{"formula": "MoSSe", "sg": "P-6m2", "xc": "PBE+D3(BJ)", "ΔEf [eV atom⁻¹]": -0.83}
{"formula": "GePb6C7", "sg": "R3m", "xc": "rev-vdW-DF2", "ΔEf [eV atom⁻¹]": 1.21}
{"formula": "niobium tetratelluride (NbTe4)", "sg": "P4/mcc", "xc": "TPSS", "remark": "doubtful: it includes the strain energy of another functional's geometry", "ΔEf [eV atom⁻¹]": -0.35}
{"formula": "Mo2CB", "sg": "R-3m", "xc": "PBE", "remark": "doubtful: it includes the strain energy of another functional's geometry", "ΔEf [eV atom⁻¹]": -0.10}